First-principles data

According to DFT-r2SCAN, a-Se55Ge27In18 (remark: a learned potential made the glass) has a total dielectric constant (electronic + ionic) of 17.769. According to DFT-r2SCAN, amorphous Si67Nb21Zr12 oxide (remark: a learned potential made the glass) has a total dielectric constant (electronic + ionic) of 6.494. According to DFT-r2SCAN, a-Si0.6Y0.23Zr0.17O1.17N0.48 (remark: a learned potential made the glass) has a total dielectric constant (electronic + ionic) of 11.832. According to DFT-r2SCAN, a-In2O3-SnO2-Ga2O3 (23 mol% SnO2 and 7.1 mol% Ga2O3, balance In2O3) (remark: a learned potential made the glass) has a total dielectric constant (electronic + ionic) of 16.688. According to DFT-r2SCAN, amorphous Y35Al25Zr23Hf17 oxide (remark: a learned potential made the glass) has a total dielectric constant (electronic + ionic) of 18.163. At the DFT-r2SCAN level, a-Hf0.81Si0.19O1.26N0.49 (remark: a learned potential made the glass) shows a total dielectric constant (electronic + ionic) of 19.143. At the DFT-r2SCAN level, a-Si0.75B0.16Zr0.09O1.28N0.43 (remark: a learned potential made the glass) shows a total dielectric constant (electronic + ionic) of 5.547. According to DFT-r2SCAN, amorphous In62Ga22Zn16 oxide (remark: a learned potential made the glass) has a total dielectric constant (electronic + ionic) of 14.537. At the DFT-r2SCAN level, hydrogenated amorphous silicon, with 10% H (remark: a learned potential made the glass) shows a total (electronic + ionic) dielectric constant of 13.69 and an optical dielectric constant of 13.16. According to DFT-r2SCAN, a-Ga2O3-In2O3-SnO2 (molar ratio 47.7:35.8:16.5) (remark: a learned potential made the glass) has a total dielectric constant (electronic + ionic) of 13.463. At the DFT-r2SCAN level, a-Ta2O5–Nb2O5–TiO2 (59.5 mol% Ta2O5, 20.7 mol% Nb2O5, 19.8 mol% TiO2) (remark: a learned potential made the glass) shows a total dielectric constant (electronic + ionic) of 20.694. According to DFT-r2SCAN, a-HfO2–ZrO2–Al2O3–TiO2 (54.8 mol% HfO2, 26.9 mol% ZrO2, 7.5 mol% Al2O3, 10.8 mol% TiO2) (remark: a learned potential made the glass) has a total dielectric constant (electronic + ionic) of 18.874. At the DFT-r2SCAN level, a-Al0.51Hf0.49O1.18N0.37 (remark: a learned potential made the glass) shows a total dielectric constant (electronic + ionic) of 15.222. According to DFT-r2SCAN, a-SnO2-ZnO (molar ratio 72:28) (remark: a learned potential made the glass) has a total dielectric constant (electronic + ionic) of 15.450. According to DFT-r2SCAN, amorphous Al38In36Sn26 oxide (remark: a learned potential made the glass) has a total dielectric constant (electronic + ionic) of 12.638. At the DFT-r2SCAN level, a-TiO2–Ta2O5–TeO2 (77.4 mol% TiO2, 7.5 mol% Ta2O5, 15.1 mol% TeO2) (remark: a learned potential made the glass) shows a total dielectric constant (electronic + ionic) of 28.256. According to DFT-r2SCAN, a-ZrO2–Al2O3–TiO2 (47 mol% ZrO2, 20.5 mol% Al2O3, 32.5 mol% TiO2) (remark: a learned potential made the glass) has a total dielectric constant (electronic + ionic) of 20.664. According to DFT-r2SCAN, a-Al2O3–MgO (55 mol% Al2O3, 45 mol% MgO) (remark: a learned potential made the glass) has a total dielectric constant (electronic + ionic) of 8.802. At the DFT-r2SCAN level, a-HfO2-ZrO2-SiO2 (molar ratio 55:32:13) (remark: a learned potential made the glass) shows a total dielectric constant (electronic + ionic) of 17.857. At the DFT-r2SCAN level, a-TiO2–ZrO2–La2O3 (71.1 mol% TiO2, 25.8 mol% ZrO2, 3.1 mol% La2O3) (remark: a learned potential made the glass) shows a total dielectric constant (electronic + ionic) of 27.657. At the DFT-r2SCAN level, a-TiO2–HfO2–MgO (63 mol% TiO2, 27 mol% HfO2, 10 mol% MgO) (remark: a learned potential made the glass) shows a total dielectric constant (electronic + ionic) of 24.574. According to DFT-r2SCAN, a-In2O3–Al2O3–SnO2 (50.8 mol% In2O3, 18.6 mol% Al2O3, 30.5 mol% SnO2) (remark: a learned potential made the glass) has a total dielectric constant (electronic + ionic) of 15.107. At the DFT-r2SCAN level, a-Si0.61Ca0.39O0.72N0.59 (remark: a learned potential made the glass) shows a total dielectric constant (electronic + ionic) of 10.574. At the DFT-r2SCAN level, a-Ta2O5–TiO2–TeO2 (41.8 mol% Ta2O5, 32.6 mol% TiO2, 25.5 mol% TeO2) (remark: a learned potential made the glass) shows a total dielectric constant (electronic + ionic) of 19.949.